First-principles data

AlGa2In2As5 (R3m, No. 160) / PET-MAD-S 1.6 (machine-learned potential) / elastic constant C44: 29.15 GPa